| Formula | Symmetry | Functional | Magnetization M [Bohr magnetons per atom] |
|---|---|---|---|
| rhombohedral SnFe₈Hf₃ | R3m, No. 160 | DFT (r2SCAN) | 1.3 |
| orthorhombic Sc₄CS | Imma, No. 74 | DFT (r2SCAN) | 0.0 |
| Ni6Ir2Ga | P-1 | DFT (r2SCAN) | 0.5 |
| Gd4Ni13C4 | Cmmm | DFT (r2SCAN) | 1.3 |
| monoclinic ZnPdBa₄ | C2/c, No. 15 | DFT (r2SCAN) | 0.0 |
| triclinic FeCaO₃ | P1̄, No. 2 | r2SCAN+U | 0.0 |
| monoclinic AgLiKF₆ | C2, No. 5 | DFT (r2SCAN) | 0.1 |
| KEuSiS4 | P21/m | DFT (r2SCAN) | 0.9 |
| hexagonal PbPdPu | P6₃/mmc, No. 194 | DFT (r2SCAN) | 0.0 |
| rhombohedral Nb₆CaCs₂Cl₁₈ | R3̄, No. 148 | r2SCAN+rVV10 | 0.0 |
| cubic Rh₄Ag₃CaO₁₂ | Im3̄, No. 204 | DFT (r2SCAN) | 0.0 |
| Ba3Sr5Cu6Co2O24 | Cm | DFT (r2SCAN) | 0.0 |